DFT results

We ran DFT-r2SCAN on a freestanding 1.77 nm (001) film of niobium monoarsenide (I4<sub>1</sub>md) (thickness: 12 atomic layers, termination: asymmetric (Nb on top), adsorbate: F (ordered, top side only), coverage: 8.3 atoms/nm²) and found that its F height above the topmost atom of the film is 1.41 angstrom and its d<sub>min</sub>(F_ads–Nb) is 2.24 angstrom. We ran DFT-r2SCAN on a freestanding 3.1 nm (111) film of copper (Fm-3m) (slab of 15 atomic layers, ordered F adlayer (9 atoms/nm²) on the top surface) and found that its F height above the topmost atom of the film is 1.33 angstrom and its d<sub>min</sub>(F_ads–Cu) is 1.95 angstrom. We ran DFT-r2SCAN on a freestanding 1.71 nm (0001) film of elemental ruthenium (P6<sub>3</sub>/mmc) (slab of 8 atomic layers, ordered F adlayer (7.9 atoms/nm²) on the top surface) and found that its F height above the topmost atom of the film is 1.65 angstrom and its d<sub>min</sub>(F_ads–Ru) is 2.11 angstrom. When a freestanding 0.67 nm (110) film of wolfram (Im-3m) (slab of 3 atomic layers, ordered F adlayer (7 atoms/nm²) on the top surface) is calculated with DFT-r2SCAN, the F height above the topmost atom of the film is 1.58 angstrom and the d<sub>min</sub>(F_ads–W) is 2.13 angstrom. When a freestanding 1.17 nm (010) film of nickel monosilicide (Pnma) (slab of 7 atomic layers, ordered F adlayer (3.5 atoms/nm²) on the top surface) is calculated with DFT-r2SCAN, the F height above the topmost atom of the film is 1.47 angstrom and the d<sub>min</sub>(F_ads–Si) is 1.62 angstrom. When a freestanding 0.64 nm (110) film of AlIr (Pm-3m) (slab of 3 atomic layers, ordered F adlayer (7.9 atoms/nm²) on the top surface) is calculated with DFT-r2SCAN, the F height above the topmost atom of the film is 1.36 angstrom and the d<sub>min</sub>(F_ads–Al) is 1.76 angstrom. When a freestanding 1.24 nm (100) film of cobalt disilicide (Fm-3m) (9 atomic planes, Si termination on each side, ordered F adsorption on the top surface at 7.1 atoms nm⁻²) is calculated with DFT-r2SCAN, the F height above the topmost atom of the film is 1.55 angstrom and the d<sub>min</sub>(F_ads–Si) is 1.62 angstrom. When a freestanding 0.61 nm (110) film of nickel monoaluminide (Pm-3m) (slab of 3 atomic layers, ordered F adlayer (8.6 atoms/nm²) on the top surface) is calculated with DFT-r2SCAN, the F height above the topmost atom of the film is 1.25 angstrom and the d<sub>min</sub>(F_ads–Al) is 1.90 angstrom. When a freestanding 1.1 nm (100) film of molybdenum (Im-3m) (slab of 7 atomic layers, ordered F adlayer (10.1 atoms/nm²) on the top surface) is calculated with DFT-r2SCAN, the F height above the topmost atom of the film is 1.42 angstrom and the d<sub>min</sub>(F_ads–Mo) is 2.12 angstrom. We ran DFT-r2SCAN on a free-standing 1.05 nm thick (110) film of RhAl (Pm-3m) (5 atomic layers, with 8 F atoms/nm² adsorbed in an ordered layer on the top face) and found that its F height above the topmost atom of the film is 1.23 angstrom, its d<sub>min</sub>(F_ads–Al) is 1.97 angstrom and its d<sub>min</sub>(F_ads–Rh) is 2.44 angstrom.